| Compound | System | Method | Remark | Isotropic hyperfine coupling constant of ⁶⁷Zn [MHz] | Zn-67 anisotropic HFCC A_dip (A∥ = A_iso + 2A_dip) [MHz] |
|---|---|---|---|---|---|
| zincite (zinc monoxide) | point defect Vac(Zn), charge 0, spin 1, about Cs symmetry, nucleus: Zn with 4 O at 1.94 to 2.00 Å, 2.0 Å from the atom with the most spin, mean of 2 alike, the higher in isotropic coupling's size of 2 such | hybrid DFT (HSE06) | the isotropic part lacks core polarization | -9.82 | -0.95 |